We ran BEEF-vdW on the (11-20) face of SrGeF₆ in R-3m (10.7 Å slab) and found that its electron affinity χ is 3.71 eV.